{"compound": "V3ZrC4", "space_group": "Pm-3m", "method": "LDA", "mean atomic volume [Å3/atom]": 9.6}
{"compound": "LuLa3Se4F4", "space_group": "Imm2", "method": "PBEsol", "mean atomic volume [Å3/atom]": 24.6}
{"compound": "Cu2Na2SSe", "space_group": "Amm2", "method": "r2SCAN", "electron effective mass m* [m₀]": 0.31}
{"compound": "LiNaSe", "space_group": "P4/nmm", "method": "revPBE0", "computed VBM–CBM gap [eV]": 4.27}